Computed values

ordered Hf0.5Zr0.5O2 (P-1), Mn interstitial (Mn_i), alloy with ordered site occupancies | r²SCAN (remark: this charge state isn't settled) | QTAIM charge of the Mn atom with the defect in the +1 charge state 0.98 e
wz-Zn0.67Mg0.33O with a cation-site Sr concentration of 16.7%, no applied stress, one SQS realization with cell contents Zn24Mg16Sr8O48 | r²SCAN (remark: the same calculation in r2SCAN+rVV10 missed its lab check) | high-frequency dielectric constant perpendicular to the c axis 3.56 | ε_∞,∥ 3.60
hexafluoroacetylacetone (enol) adsorbed on amorphous HfO2 with 6.7 F per nm², coverage 0.84 per nm², intact | RPBE-D3//r²SCAN+rVV10 (remark: not checked against measurements; one small patch, and a learned potential made the glass; the surface is metastable, as it has a lower form; a bond of the surface opens) | E_ads (negative for stable adsorption) -0.46 eV
zircon-type ZrSiO4, Zr-site Rh (RhZr), chemical potentials referenced to the elemental phases | HSE (remark: a hybrid suits this metal reservoir poorly; not checked against measurements) | formation energy (E_F = E_g/2) 10.45 eV | stable charge state q at midgap E_F -1 e | formation energy (charge +3, Fermi level at VBM) 10.42 eV | formation energy (charge +1, Fermi level at VBM) 11.43 eV | formation energy (charge 0, Fermi level at VBM) 11.99 eV | formation energy (charge -1, Fermi level at VBM) 13.68 eV
amorphous SiO2 with 4.1 OH/nm², reaction O-H* + O-NbCl4* → (O)2NbCl3* + HCl (later ligand exchange; following O-H* + NbCl5 → O-NbCl4* + HCl; the grafted Nb is bonded to one O and one OH of the surface), periodic surface cell, 1.45 nm² | r²SCAN+rVV10 (remark: one patch of a glass that a learned potential made) | q_B(reacting Nb, TS) 2.68 e | q_B(reacting Cl, TS) -0.60 e
otherwise clean AlSb(110), reaction CH3* + H* → CH4(g) (recombinative desorption) at two bonded surface atoms (Al-CH3 and Sb-H), 1.61 nm² cell | ωB97M-V//r²SCAN+rVV10 (remark: not checked against measurements) | energy change of reaction, final state = separated products 0.01 eV | ΔE(ads. products), pre-desorption reaction energy -0.22 eV | ΔE_des of the gaseous product 0.23 eV
amorphous oxide with a metal composition of In:Ga:Zn = 2:3:1, O atom (bonded to 1 In and 2 Ga at 1.82 to 2.18 Å), pristine structure from quench run 6 | LAK on r²SCAN geometries (remark: such values missed their lab check; a learned potential made the glass) | C_Q(¹⁷O) 3.49 MHz
wurtzite AlN (P63mc), Ge on Al's site next to Hf on Al's site, charge -1, spin 1/2, about Cs symmetry, nucleus: N with 3 Al at 1.86 to 1.89 Å and 1 Hf at 2.11 Å, 2.11 Å from the atom with the most spin, mean of 2 alike | HSE | ¹⁴N isotropic hyperfine coupling constant 1.64 MHz | ¹⁴N dipolar HFCC A_dip (A∥ = A_iso + 2A_dip) 1.46 MHz | C_Q(¹⁴N) -0.85 MHz | asymmetry of the EFG tensor 0.52 | Voronoi atomic spin population ρ 0.043 electrons | l = 0 projected spin population in the atom's PAW sphere 0.001 electrons
wurtzite gallium(III) nitride (P63mc), Fe interstitial (Fe_i), spin magnetic moments of 5 and 4 μB in charge states +3 and +2, respectively | DD-r²SCAN (remark: such values missed their lab check) | lattice relaxation energy in charge state +3, starting from the relaxed structure of charge state +2 0.56 eV | Huang–Rhys factor in charge state +3, starting from the geometry of charge state +2 14 | effective phonon energy ħΩ in charge state +3, along the +3/+2 configuration coordinate 33 meV | lattice relaxation energy in charge state +2, starting from the relaxed structure of charge state +3 0.54 eV | Huang–Rhys factor in charge state +2, starting from the geometry of charge state +3 13 | effective phonon energy ħΩ in charge state +2, along the +3/+2 configuration coordinate 33 meV
amorphous oxide with a metal composition of In:Ga:Zn = 2:1:2, Ga atom (bonded to 4 O at 1.83 to 1.87 Å), pristine structure from quench run 7 | LAK on r²SCAN geometries (remark: such values missed their lab check; a learned potential made the glass) | C_Q(⁷¹Ga) -10.2 MHz
amorphous gallium zinc oxide with an atomic Ga:Zn ratio of 1:2, O atom (bonded to 3 Zn; 2.95 Å from the defect) at an O vacancy holding one H (charge +1; as H on metal; the missing O was bonded to 1 Ga and 3 Zn; nearest metals Zn at 1.7 Å, Zn at 2.3 Å, Zn at 2.5 Å, Zn at 2.6 Å and Ga at 3.3 Å) | r²SCAN (remark: such values missed their lab check; a learned potential made the glass; includes a lasting rearrangement of the glass) | C_Q(¹⁷O) 5.38 MHz | asymmetry η_Q of the quadrupole coupling tensor 0.27
zb-GaN:Ca,Nb with Ca on 16.7% and Nb on 8.33% of cation sites, no applied stress, one SQS realization with cell contents Ga36Ca8Nb4N48 | r²SCAN+rVV10 (remark: not checked against measurements) | a lattice parameter 4.640 angstrom
the gas-phase dissociative ionization e⁻ + V(iPr)Cl3 → VCl3 + iPr⁺ + 2 e⁻ | CCSD(T)//ωB97X-D3(BJ) (remark: not checked against measurements; some of this molecule's thresholds have a large triples correction) | thermochemical onset at 0 K 9.32 eV
O out-diffusion at the Co/Si-terminated CoSi(100) surface, surface coverage of 10.3 O atoms per nm², 8 per supercell, most weakly adsorbed atom going from its most favorable site no deeper than 2.15 Å to its most favorable surface site, the rest left on the surface | rev-vdW-DF2 (remark: not checked against measurements; the highest saddle may be that of a move along the surface; the saddle leads to a state with another adatom moved) | overall classical barrier height (ZPE excluded) 0.25 eV | ΔE_ZPE (transition state minus initial state) -0.04 eV | ν_0(300 °C) 1.1e+13 s⁻¹
zinc-blende boron nitride, B-site vanadium, charge +1, spin 1/2, about D2d symmetry, nucleus: B with 4 N at 1.54 to 1.57 Å, 2.62 Å from the atom with the most spin, mean of 4 alike | HSE | nuclear quadrupole coupling constant of ¹¹B 0.58 MHz | asymmetry of the EFG tensor 0.83 | Voronoi atomic spin population ρ 0.000 electrons
Ta(110) clean surface, reaction B2H6 → H* + B2H5* (dissociative adsorption), periodic surface cell, 1.23 nm² | rev-vdW-DF2//r²SCAN+rVV10 (remark: not checked against measurements) | product energy referenced to the separated reactants, at the energetically preferred site found -2.07 eV